Compound	System	Method	Remark	¹¹⁵In quadrupole coupling C_Q (eQV_zz/h) [MHz]	EFG tensor asymmetry
low-density amorphous structure of InGaZnO4 at 5.24 grams per cubic centimetre	In atom (bonded to 4 O; 3.10 Å from the defect) at an O vacancy (charge +2; the missing O was bonded to 2 In, 1 Ga and 1 Zn; nearest metals Zn at 1.9 Å, Ga at 2.0 Å, In at 2.3 Å, In at 3.1 Å and In at 3.6 Å)	r2SCAN	such values missed their lab check, which had only other elements; a learned potential made the glass; includes a lasting rearrangement of the glass	-194	0.64